We ran hybrid DFT (HSE06) on the Ni(Si) defect in silicon (Si) (in its lowest form at each charge) (remark: the spin is unsure) and found that its charge-state -2 relaxation volume, Fermi level pinned to the valence band edge is -5.0 Å3, its relaxation volume for q = -2, EF at the CBM is 0.7 Å3, its lowest (most negative or least positive) strain derivative of the formation energy among defect orientations, (001) biaxial tension, charge state -2, Fermi level at the valence band maximum is 0 meV/%, its maximum dE_f/dε over defect orientations for biaxial tensile strain in the (001) plane, q = -2, EF at the VBM is 58 meV/%, its strain derivative of the defect formation energy for uniaxial stress along [110] (tensile strain positive), charge state -2, EF at the VBM, minimum over defect orientations is -42 meV/% and its max. dE_f/dε over orientations (uniaxial stress ∥ [110], tensile ε > 0, q = -2, EF = E_VBM) is 42 meV/%.

When Sc on Au's site in Au (Fm-3m) is calculated with RPBE (remark: the same calculation in PBEsol missed its lab check), the Ω_rel is 1.8 Å3, the strain derivative of the formation energy under tensile biaxial strain in the (111) plane is -8 meV/% and the formation energy change per unit tensile strain under [100] uniaxial stress is -1 meV/%.

When the Auᵢ defect in 4H-silicon carbide (in the lowest form on its migration path) is calculated with hybrid DFT (HSE06) (remark: a rival form or path lies close; not checked against measurements), the charge-state -1 relaxation volume, Fermi level pinned to the valence band edge is 21.0 Å3 and the relaxation volume for q = -1, EF at the CBM is 20.6 Å3.

We ran hybrid DFT (HSE06) on V(Hf)–Hᵢ in HZO (HfZrO₄) (Pc) (an ordered alloy, in its lowest form at each charge) (remark: not checked against measurements) and found that its charge-state -3 relaxation volume, Fermi level pinned to the valence band edge is 7.1 Å3, its relaxation volume for q = -3, EF at the CBM is 1.9 Å3, its gradient of formation energy against tensile biaxial strain, (001) plane, charge -3, p-type limit (EF at VBM) is -72 meV/% and its first derivative of the defect formation energy with respect to tensile strain, [100] uniaxial stress, q = -3, Fermi level pinned at the top of the valence band is 27 meV/%.

When the Mgᵢ defect in CuAu-type InGaAs₂ (an ordered alloy, in the lowest form on its migration path) is calculated with hybrid DFT (HSE06) (remark: a rival form or path lies close; not checked against measurements), the charge-state +2 relaxation volume, Fermi level pinned to the valence band edge is 22.7 Å3 and the relaxation volume for q = +2, EF at the CBM is 56.0 Å3.

We ran DD-r²SCAN on C(O)–V(O) in monoclinic hafnium oxide (P2₁/c) (in its lowest form at each charge) (remark: not checked against measurements) and found that its charge-state -1 relaxation volume, Fermi level pinned to the valence band edge is 6.8 Å3 and its relaxation volume for q = -1, EF at the CBM is 5.6 Å3.

We ran DFT (r2SCAN) on off-center B on the Al site in copper dialuminide (CuAl₂) (I4/mcm) and found that its relaxation volume in a 192-site supercell is -4.4 Å3, its d_min(defect–Al) is 2.20 Å, its distance of the B defect atom from the centre of its site is 1.25 Å and its Bader charge of the B defect atom is -2.04 e.

When the V(Al) defect in corundum (alumina) (in its lowest form at each charge) is calculated with hybrid DFT (HSE06) (remark: not checked against measurements), the charge-state -2 relaxation volume, Fermi level pinned to the valence band edge is 5.3 Å3 and the relaxation volume for q = -2, EF at the CBM is -11.1 Å3.